Computed values

DFT-PBEsol predicts that Au5Pt3 [P4/mmm] has an incompressibility of 214 GPa.
DFT (r2SCAN) gives Sc4InC2S [P-6m2] a mean atomic volume of 17.0 A^3/atom.
DFT (LDA) gives CSi3 [Cmcm] a D(E) averaged from about 0.2 eV below to about 0.2 eV above E_F of 0.116 states/eV per atom.
DFT (r2SCAN) gives BaHN [Cmcm] a highest phonon frequency at q = 0 for the cell used in the calculation of 3236 cm^-1.
MACE-MPA-0 (machine-learned potential) predicts that BaSrHf3O8 [Cm] has a mean atomic volume of 16.1 A^3/atom.
HSE12 predicts that TaNb2Cr2Mo [Cmmm] (remark: without LO-TO splitting) has an ω_max(Γ) of 285 cm^-1.
PET-MAD-S 1.6 (machine-learned potential) predicts that HgMg2SSe2 [P3m1] has an incompressibility of 50 GPa.
SG4 gives CdHg4Se2STe2 [Cm] a mean atomic volume of 30.2 A^3/atom.
DFT (LDA) gives MgLuCu2 [Fm-3m] a mean atomic volume of 16.1 A^3/atom.
PBEsol+DMFT predicts that PdS2Cl6 [P-1] (at 3 GPa) has a largest local d moment surviving at long times in the paramagnet of 0.000 Bohr magnetons and a max. instantaneous d moment of 0.814 Bohr magnetons.
DFT (r2SCAN) gives Li2LaS3 [P-3m1] a mean atomic volume of 21.0 A^3/atom.
DFT (r2SCAN) predicts that HgSn3Te3Se [Amm2] (on the lattice of PbSn3Te3Se) has a D(E) averaged from about 0.2 eV below to about 0.2 eV above E_F of 0.064 states/eV per atom.